Simulation summary

methylated amorphous SiO2 with 2.8 × 10¹⁴ Si-CH3/cm² and 1.4 × 10¹⁴ OH/cm² (SiOCH model), reaction Ru(tmm)(CO)3 → Ru(tmm)(CO)2* + CO (Ru(tmm)(CO)3 = tricarbonyl(trimethylenemethane)ruthenium) at a full inhibitor layer of butanoic acid (bound by nPrCOOH + OH* → C4H7O2* + H2O; 0.7 per nm²), in-plane cell area 1.45 nm², pressure of the gas 10 Pa / transition-state theory on ωB97M-V//r2SCAN+rVV10 (remark: not checked against measurements; one patch of a glass that a learned potential made; the slab may have a lower form; with estimated vibrations) / E_a,des of the gaseous product at 250 °C (Arrhenius) 0.17 eV / log10 of the desorption rate constant of the gaseous product in s⁻¹ at 250 °C 12.4
amorphous Si3N4 with surface densities of 4.3 NH2 and 4.3 NH per nm², reaction N-H* + Ru(EtCp)2 → N-Ru(EtCp)* + EtCpH (Ru(EtCp)2 = bis(ethylcyclopentadienyl)ruthenium) at a full inhibitor layer of methanesulfonic acid (bound by MeSO3H + NH2* → CH3SO3* + NH3; 3.4 per nm²), less one molecule per cell,, in-plane cell area 1.16 nm², pressure of the gas 10 Pa / transition-state theory on rev-vdW-DF2//r2SCAN+rVV10 (remark: not checked against measurements; its edge-sharing tetrahedra may be unusually reactive; one patch of a glass that a learned potential made; the separated products may be too high; the slab has a lower form; with estimated vibrations) / E_a,des of the gaseous product at 250 °C (Arrhenius) 0.99 eV / log10 of the desorption rate constant of the gaseous product in s⁻¹ at 250 °C 8.8
amorphous HfO2 with 6.7 OH per nm², reaction C2H3O2* + H2 → AcOH + H* at a full inhibitor layer of acetic acid (bound by AcOH + OH* → C2H3O2* + H2O; 6.7 per nm²), 1.19 nm² cell, gas at 10 Pa / transition-state theory on ωB97M-V//r2SCAN+rVV10 (remark: r2SCAN+rVV10 missed its lab check on layers' densities and losses; one patch of a glass that a learned potential made; with estimated vibrations) / E_a,des of the gaseous product at 250 °C (Arrhenius) 0.62 eV / log10 of the desorption rate constant of the gaseous product in s⁻¹ at 250 °C 10.9
amorphous Al2O3 surface with an OH density of 7.2 nm⁻², reaction OH* + FC6H4NH2 → C6H5FN* + H2O, in-plane cell area 1.11 nm², pressure of the gas 10 Pa / transition-state theory on HSE06-D3(BJ)//r2SCAN+rVV10 (remark: not checked against measurements; one patch of a glass that a learned potential made; the slab has a lower form) / E_a,des of the gaseous product at 250 °C (Arrhenius) 0.39 eV / log10 of the desorption rate constant of the gaseous product in s⁻¹ at 250 °C 11.8
amorphous WO3 with 4.1 OH per nm² (a model of tungsten's native oxide), reaction O-H* + MoO2Cl2 → O-MoO2Cl* + HCl, 1.46 nm² cell, gas at 10 Pa / transition-state theory on optB88-vdW//r2SCAN+rVV10 (remark: not checked against measurements; one patch of a glass that a learned potential made; other bonds change too) / E_a,des of the gaseous product at 250 °C (Arrhenius) 0.36 eV / log10 of the desorption rate constant of the gaseous product in s⁻¹ at 250 °C 12.4
Si(100) (2×1) reconstructed surface with every dimer atom capped by one H, reaction Si-H* + HfCp2Me2 → Si-Hf(C5H5)2Me* + CH4 (HfCp2Me2 = bis(cyclopentadienyl)dimethylhafnium), in-plane cell area 1.18 nm², pressure of the gas 10 Pa / transition-state theory on rev-vdW-DF2//r2SCAN+rVV10 (remark: not checked against measurements) / E_a,des of the gaseous product at 250 °C (Arrhenius) 0.08 eV / log10 of the desorption rate constant of the gaseous product in s⁻¹ at 250 °C 11.8
amorphous MoO3 with an OH density of 4.1 nm⁻², as a model of native Mo oxide, reaction O-H* + Hf(NMe2)4 → O-Hf(NMe2)3* + HNMe2 (Hf(NMe2)4 = tetrakis(dimethylamido)hafnium) at a full inhibitor layer of butanethiol (bound by BuSH + OH* → C4H9S* + H2O; 4.1 per nm²), less one molecule per cell,, in-plane cell area 1.46 nm², pressure of the gas 10 Pa / transition-state theory on r2SCAN+rVV10 (remark: not checked against measurements; an upper limit; one patch of a glass that a learned potential made; with estimated vibrations) / E_a,des of the gaseous product at 250 °C (Arrhenius) 1.08 eV / log10 of the attempt frequency for desorption of the volatile product in s⁻¹ at 250 °C 18.8 / log10 of the desorption rate constant of the gaseous product in s⁻¹ at 250 °C 8.3 / log10 of the probability of reaction per gas-surface collision at 250 °C 0.0
hydroxylated rutile SnO2(110), with 4.7 terminal OH and 4.7 bridging OH per nm², reaction O-H* + SiMe3(NMe2) → O-SiMe3* + HNMe2 (SiMe3(NMe2) = (dimethylamino)trimethylsilane), in-plane cell area 1.29 nm², pressure of the gas 10 Pa / transition-state theory on r2SCAN+rVV10 (remark: not checked against measurements; a lower, reacted state exists; sensitive to the slab's thickness) / E_a,des of the gaseous product at 250 °C (Arrhenius) 0.40 eV / log10 of the attempt frequency for desorption of the volatile product in s⁻¹ at 250 °C 16.0 / log10 of the desorption rate constant of the gaseous product in s⁻¹ at 250 °C 12.1
clean TiN(100) surface, reaction [C6H6N]* + Ru(PhEt)(Et-chd) → [C6H6N]Ru(PhEt)* + Et-chd (Ru(PhEt)(Et-chd) = (1-ethyl-1,4-cyclohexadiene)(ethylbenzene)ruthenium) at a full inhibitor layer of aniline (bound by aniline → C6H6N* + ½ H2; 4.5 per nm²), less one molecule per cell,, in-plane cell area 1.78 nm², pressure of the gas 10 Pa / transition-state theory on optB88-vdW//r2SCAN+rVV10 (remark: not checked against measurements; with estimated vibrations) / E_a,des of the gaseous product at 250 °C (Arrhenius) 0.76 eV / log10 of the desorption rate constant of the gaseous product in s⁻¹ at 250 °C 7.2
AlN(0001) with 3/4 ML NH2 and 1/4 ML NH3 on the top-layer Al atoms, reaction N-H* + Hf(MeCp)2Me(OMe) → N-Hf(MeCp)2(OMe)* + CH4 (Hf(MeCp)2Me(OMe) = methoxo(methyl)bis(methylcyclopentadienyl)hafnium), in-plane cell area 1.00 nm², pressure of the gas 10 Pa / transition-state theory on optB88-vdW//r2SCAN+rVV10 (remark: not checked against measurements; the polar slab has an unscreened field) / E_a,des of the gaseous product at 250 °C (Arrhenius) 0.22 eV / log10 of the desorption rate constant of the gaseous product in s⁻¹ at 250 °C 11.2
native copper oxide modeled as Cu2O(100) with 5.6 bridging OH nm⁻², reaction O-H* + MoCl5 → O-MoCl4* + HCl at a full inhibitor layer of bis(dimethylamino)dimethylsilane (bound by SiMe2(NMe2)2 + H* → SiC4H12N* + C2H7N; 1.4 per nm²), in-plane cell area 1.43 nm², pressure of the gas 10 Pa / transition-state theory on HSE06-D3(BJ)//r2SCAN+rVV10 (remark: not checked against measurements; its electronic state is in doubt; with estimated vibrations) / E_a,des of the gaseous product at 400 °C (Arrhenius) 0.42 eV / log10 of the desorption rate constant of the gaseous product in s⁻¹ at 400 °C 12.3
amorphous Ta2O5 with 4.7 OH per nm², reaction O-H* + Hf(NMe2)4 → O-Hf(NMe2)3* + HNMe2 (Hf(NMe2)4 = tetrakis(dimethylamido)hafnium), 1.27 nm² cell, gas at 10 Pa / transition-state theory on optB88-vdW//r2SCAN+rVV10 (remark: not checked against measurements; an upper limit; one patch of a glass that a learned potential made; the slab has a lower form; with estimated vibrations) / E_a,des of the gaseous product at 250 °C (Arrhenius) 0.59 eV / log10 of the desorption rate constant of the gaseous product in s⁻¹ at 250 °C 12.6
amorphous TiO2 with 4.1 OH per nm², reaction O-H* + Mo(MeCp)(CO)2(NO) → O-Mo(CO)2(NO)* + MeCpH (Mo(MeCp)(CO)2(NO) = dicarbonyl(methylcyclopentadienyl)(nitrosyl)molybdenum), 1.46 nm² cell, gas at 10 Pa / transition-state theory on r2SCAN+rVV10 (remark: not checked against measurements; one patch of a glass that a learned potential made) / E_a,des of the gaseous product at 250 °C (Arrhenius) 1.01 eV / log10 of the attempt frequency for desorption of the volatile product in s⁻¹ at 250 °C 17.3 / log10 of the desorption rate constant of the gaseous product in s⁻¹ at 250 °C 7.6
hydroxylated m-ZrO2(-111) slab carrying 4.5 bridging OH per nm², reaction [C4H10O3P]H* + Ru(EtCp)2 → [C4H10O3P]Ru(EtCp)* + EtCpH (Ru(EtCp)2 = bis(ethylcyclopentadienyl)ruthenium) at a full inhibitor layer of butylphosphonic acid (bound by BuPO3H2 + OH* → PC4H10O3* + H2O; 4.5 per nm²), less one molecule per cell,, in-plane cell area 1.33 nm², pressure of the gas 10 Pa / transition-state theory on optB88-vdW//r2SCAN+rVV10 (remark: not checked against measurements; the reference layer relaxed to a lower form; with estimated vibrations) / E_a,des of the gaseous product at 250 °C (Arrhenius) 1.21 eV / log10 of the desorption rate constant of the gaseous product in s⁻¹ at 250 °C 4.6